When the Se_{N} defect in alpha-gallium nitride is calculated with DFT-HSE06 (remark: a further charge may be stable; this method missed its lab check), the highest stable charge is 1 e and the lowest stable charge is 0.00 e.

When the Ti_{i} defect in zinc-blende gallium phosphide (F-43m) is calculated with DD-RSH-CAM (remark: a lower state may be missing; a charge may not be stable; this method missed its lab check), the highest stable charge is 3 e.

When the Zn_{i} defect in beta-silicon carbide is calculated with DD-RSH-CAM (remark: a further charge may be stable; a lower state may be missing; this method missed its lab check), the highest stable charge is 2 e and the lowest stable charge is 0.00 e.

We ran r2SCAN with HSE06 band edges on the Mg_{i} defect in corundum-type gallium oxide (remark: a further charge may be stable; a lower state may be missing) and found that its highest stable charge is 2 e and its lowest stable charge is 0.00 e.